1. silanol-terminated SiO2(101) in the α-cristobalite structure, α_OH = 4.9 OH/nm² (single silanols only), reaction O-Sb(OEt)2* + H2O + H2O → O-Sb(OH)(OEt)* + EtOH + H2O (co-reactant's ligand exchange; following O-H* + Sb(OEt)3 → O-Sb(OEt)2* + EtOH; the grafted Sb is bonded to one O of the surface), in-plane supercell area 1.63 nm²: transition-state theory on r²SCAN+rVV10 (remark: this method missed its lab check on barriers; the products lie above the transition state) log10(k/s⁻¹) from the adsorbed state at 100 °C 3.4, log10(k/s⁻¹) from the adsorbed state at 200 °C 5.1, log10(k/s⁻¹) from the adsorbed state at 300 °C 6.3, log10(k/s⁻¹) from the adsorbed state at 400 °C 7.1